First-principles data

Ir(111)-(2×2)-O (θ = 1/4, fcc sites), N atom (bonded to 2 C, and to Ir of the surface) of intact adsorbed pyridine, at a coverage of 0.98/nm²
functional: RPBE ΔSCF on r2SCAN+rVV10 geometries
remark: not checked against measurements; at best metastable, as a reacted form is lower
core-level N 1s binding-energy shift (relative to N bonded to 2 C in gaseous pyridine, after adding the adsorbate-free surface's work function): 0.35 eV

Si₂N₂O [Cmc2₁, no. 36], interstitial H paired with a N-on-O antisite defect, charge 0, atom: N with 1 H at 1.02 Å and 2 Si at 1.71 Å, part of the defect
functional: PBEsol ΔSCF on r2SCAN geometries
remark: such values missed their lab check
N 1s binding energy shift with respect to the pristine bulk: 0.01 eV

wurtzite AlN [P6₃mc, no. 186], Sb at the N position, charge 0, atom: N with 5 Al at 1.93 to 2.40 Å, 4.8 Å from the defect
functional: r2SCAN ΔSCF
remark: such values missed their lab check
N 1s binding energy shift with respect to the pristine bulk: 0.43 eV
initial-state component of the nitrogen 1s XPS chemical shift, referenced to the defect-free host: 0.57 eV
core-hole screening component of the nitrogen 1s XPS chemical shift vs. the defect-free crystal: -0.14 eV

(OH + H)/Si(100)-(2×1) (one pair per dimer, all OH on one side of the row), N atom (in C6H19N3Sn; bonded to 2 C and Sn; one of 2 alike) of reacted Sn(NMe2)4 (split into C6H19N3Sn (with H from the slab, on Si) and C2H6N (on Si)), at a coverage of 0.85/nm²
functional: PBEsol ΔSCF on r2SCAN+rVV10 geometries
remark: not checked against measurements; other products may be lower
N 1s CLS w.r.t. N coordinated to 2 C and 1 Sn in a free Sn(NMe2)4 molecule: -0.69 eV